compound & space group & theory & remark & enthalpy of mixing ΔH_mix from the I-42m end members BaAg2SiSe4 and BaAg2SiS4 [meV atom⁻¹] \\
\hline
Ag2 Ba1 S2 Se2 Si1 & No. 42 & AM05 & doubtful: the cell and its end members may not have kept one structure & 6.856 \\
Ag2 Ba1 S1 Se3 Si1 & No. 8 & r2SCAN+D3(BJ) & - & 3.803 \\